First-principles data

According to SG4, trigonal Rh2Ga2Sn (P-3m1, No. 164) has a volume of 16.8 Å³ per atom.
At the HSE06 hybrid DFT level, β-Zn2V2O7 (C2/m, No. 12) ((001)-plane biaxial strain: -1.5%) (remark: doubtful) shows a m_e* of 1.29 mₑ.
According to TM, tetragonal NiAu2 (I4/mmm, No. 139) has a volume of 14.8 Å³ per atom.
At the GAM level, rhombohedral Ba4AgAu2Bi (R3m, No. 160) (R3m ordering, 25% unlike pairs) (remark: doubtful: it includes the strain energy of another functional's geometry) shows an energy relative to the ordered R-3m structure of -4.108 meV per atom.